NiFe [Pmmn, no. 59], +2% biaxial strain in (001), no Poisson relaxation
functional: DFT-LDA
mean density of states in a window of roughly ±0.2 eV centred on EF: 0.939 states/eV per atom
Fermi velocity averaged over the Fermi surface: 2.752 10⁵ m/s
spin polarisation near the Fermi level: -58.57 %
largest on-site spin moment: 2.560 Bohr magnetons
measured: unstrained Fe0.5Ni0.5 (alloy, Fm-3m): ordered moment = 2.6 μB (for Fe, neutron diffraction and magnetometry)

AlSc3O6 [R3, no. 146], ε_[0001] = +3%, uniaxial
functional: GGA-PBE
average lateral strain: -0.648 %

Pb5S2Se2Te [I-4m2, no. 119]
functional: GGA-PBE
ΔEf: -0.33 eV per atom

ZrTiN2 [P2/m], +1.2% uniaxial strain along [001]
functional: DFT-LDA
mean density of states in a window of roughly ±0.4 eV centred on EF: 0.372 states/eV per atom